{"compound": "Hf₄TaRu₅", "space_group": "#123", "method": "r²SCAN", "ωp [eV]": 3.81, "RMS Fermi velocity [×10⁵ m/s]": 4.80, "ρ·λ [×10⁻¹⁶ Ω m²]": 18.7, "minimum plasma frequency [eV]": 3.01, "maximum Drude plasma frequency [eV]": 4.15, "product of bulk resistivity and mean free path (ρ0λ) along the optimal axis [×10⁻¹⁶ Ω m²]": 15.5}
{"compound": "TbCuGe", "space_group": "#186", "method": "r²SCAN", "ωp [eV]": 2.57, "RMS Fermi velocity [×10⁵ m/s]": 4.87, "ρ·λ [×10⁻¹⁶ Ω m²]": 41.8, "minimum plasma frequency [eV]": 1.63, "maximum Drude plasma frequency [eV]": 2.92, "product of bulk resistivity and mean free path (ρ0λ) along the optimal axis [×10⁻¹⁶ Ω m²]": 32.6}
{"compound": "PdAu₆Zn₅", "space_group": "#65", "method": "r²SCAN", "ωp [eV]": 7.12, "RMS Fermi velocity [×10⁵ m/s]": 10.3, "ρ·λ [×10⁻¹⁶ Ω m²]": 10.4, "minimum plasma frequency [eV]": 6.91, "maximum Drude plasma frequency [eV]": 7.44, "product of bulk resistivity and mean free path (ρ0λ) along the optimal axis [×10⁻¹⁶ Ω m²]": 9.72}
{"compound": "Sc6ZnSb2", "space_group": "P-62m", "method": "r²SCAN", "ωp [eV]": 1.64, "RMS Fermi velocity [×10⁵ m/s]": 2.19, "ρ·λ [×10⁻¹⁶ Ω m²]": 43.7, "minimum plasma frequency [eV]": 1.35, "maximum Drude plasma frequency [eV]": 2.11, "product of bulk resistivity and mean free path (ρ0λ) along the optimal axis [×10⁻¹⁶ Ω m²]": 27.5}